Simulation summary

With LAK on r2SCAN geometries, we obtain for a Zn atom (neighbours O at 1.87, 1.96 and 1.98 Å; nearest metal Ga at 2.78 Å; 1.92 Å from the defect) at an O vacancy (charge +1; the missing O was bonded to 2 In and 1 Zn; nearest metals Zn at 1.9 Å, In at 2.0 Å, In at 2.0 Å, Ga at 3.3 Å and Zn at 3.6 Å) in a-InGaZnO₄ cooled at a rate of 3 × 10¹² K/s (remark: a learned potential made the glass; this form is never the stable one in HSE06) a net s spin on the atom (in its PAW sphere) of 0.014 electrons, a net p spin on the atom (in its PAW sphere) of 0.021 electrons and a net d spin on the atom (in its PAW sphere) of 0.013 electrons.